{"formula": "splitting of surface-bound Al(CH3)2Cl into surface-bound Al(CH3)2 and Cl on the Al/Ni-terminated (110) face of NiAl already carrying 22.4 adsorbed nickel atoms per square nanometer", "case": "cell cross-section 0.94 nm^2", "xc": "harmonic transition-state theory on r²SCAN+rVV10//rev-vdW-DF2", "remark": "the same calculation in rev-vdW-DF2 missed its lab check on clean surfaces' barriers; may include the slab's own magnetism; an adsorbed state may be short-lived; the surface itself rearranges; the layer rearranges into a lower form than its reference; the layer rearranges into a higher form than its reference, and a lower one may exist", "log10 of the reverse rate coefficient in s⁻¹ per surface site at 300 °C, for unit coverages of the reacting species": 9.6}
{"formula": "amorphous indium gallium oxide with an atomic In:Ga ratio of 1:1", "case": "O atom (bonded to 1 In and 2 Ga; 3.46 Å from the defect) at interstitial H (charge -1; as a hydroxyl; nearest metals Ga at 2.3 Å, In at 2.6 Å, In at 2.7 Å, Ga at 2.7 Å and Ga at 2.7 Å)", "xc": "DFT (r2SCAN)", "remark": "such values missed their lab check; a learned potential made the glass; metals trap two of the electrons, and in HSE06 such forms are almost never as stable as charge +1; includes a lasting rearrangement of the glass", "oxygen-17 quadrupolar coupling C_Q [MHz]": 5.20, "asymmetry parameter of the nuclear quadrupole interaction": 0.68}